Simulation summary

Compound	Symmetry	Method	Volume [Å³/atom]
HgAlSiSb3	C2221	r²SCAN+rVV10	29.6